{"formula": "ScGa2AlN4", "sg": "Amm2, no. 38", "case": "neutral vacancy on the aluminum sublattice (V(Al)), 32-atom cell", "xc": "HSE12", "remark": "doubtful: the moment doesn't fit the electron count, so bands are partly filled on this k-mesh", "calculated widest gap near the Fermi level [eV]": 1.186, "calculated gap between filled and empty levels [eV]": 0.000, "net spin moment of the cell [μB]": 2, "largest spin moment on one atom [μB]": 0.694}
{"formula": "Nb2CuCS2", "sg": "P3m1, no. 156", "xc": "SevenNet-0 (machine-learned potential)", "formation energy [eV per atom]": -0.7}
{"formula": "Ca2AgCu3Sn4", "sg": "C222, no. 21", "case": "zirconium-on-calcium substitution (Zr(Ca)), 1 in 6", "xc": "vdW-DF", "density of states within about 0.4 eV of the Fermi level [states/eV per atom]": 0.369}
{"formula": "Cu2RuBr6", "sg": "R-3, no. 148", "xc": "DFT-HSE06", "magnetic moment [μB per atom]": 0.2}
{"formula": "ScSnGe2", "sg": "Cmcm", "xc": "DFT (LDA)", "remark": "doubtful: it includes the strain energy of another functional's geometry", "energy of mixing from ScGe3 and ScSn3 in the P63/mmc structure [meV/atom]": 15.96}
{"formula": "BaPtAl6", "sg": "P4/mmm, no. 123", "case": "neutral vacancy on the aluminum sublattice (V(Al)) (9-fold site), 32-atom cell", "xc": "SCAN", "density of states within about 0.4 eV of the Fermi level [states/eV per atom]": 0.342}
{"formula": "Ta3V5Mo4Os4", "sg": "P-43m, no. 215", "xc": "DFT (LDA)", "remark": "doubtful: it includes the strain energy of another functional's geometry", "formation energy [eV per atom]": -0.2}
{"formula": "V2MoGe2", "sg": "P4/mbm, no. 127", "xc": "PET-OMat-S (machine-learned potential)", "shear modulus (Hill average) [GPa]": 68.47, "Young's modulus (Hill average) [GPa]": 181.5, "elastic constant C11 [GPa]": 255.7, "elastic constant C12 [GPa]": 171.7, "elastic constant C13 [GPa]": 131.1, "elastic constant C33 [GPa]": 204.0}
{"formula": "Co2Pt2NiAl", "sg": "P4mm, no. 99", "case": "(110)-oriented surface, 3.8 Å film", "xc": "DFT-HSE06", "remark": "doubtful", "spin polarisation near the Fermi level [%]": -1.46}
{"formula": "Sc3Te4", "sg": "Cmmm, no. 65", "xc": "mBEEF", "density of states within about 0.4 eV of the Fermi level [states/eV per atom]": 0.409}
{"formula": "CaTaNO2", "sg": "I4/mcm", "xc": "r2SCAN+D3(BJ)", "electron effective mass [electron masses]": 0.37}
{"formula": "Ag2CdP2S6", "case": "neutral antisite phosphorus on the silver sublattice (P(Ag)) in a sheet, 33-atom cell, from the pure elements", "xc": "r2SCAN+D4", "formation energy [eV]": 2.5}